DFT results

compound	space group	system	method	valence band maximum below the vacuum level [eV]
Ta(SeO3)F3(0001) surface	R-3	-	r2SCAN+rVV10	9.42
Cs3AlO3(11-1) surface	C2/m	-	DFT-r2SCAN	2.41
Fe6O7(001) surface	C2	-	r2SCAN+U+rVV10	4.56
LiInHfZrS6	C2/c	(001) surface	r2SCAN+rVV10	6.26
baryte (BaSO4)	-	(210) surface plane	DFT-r2SCAN	7.14
RbLaO(CO3)	P-6m2	(11-20) surface plane	DFT-PBEsol	4.22
CuScTiSe2S2(110) surface	P4122	-	DFT-r2SCAN	5.57
Na3TaSe4	I-43m	(110) surface	r2SCAN+rVV10	4.65